compound; space group; functional; ε″ (interband, 0.5 eV); ε″ (interband, 0.75 eV); ε″ (interband, 1 eV); ε″ (interband, 1.25 eV); ε″ (interband, 1.5 eV); ε″ (interband, 2 eV)
YZr2N3; I4/mmm; DFT (r2SCAN); 65; 15; 6.4; 2.5; 3.0; 1.1
Mg4Ir3Cu; I4/mmm; DFT (r2SCAN); 73; 59; 34; 28; 25; 14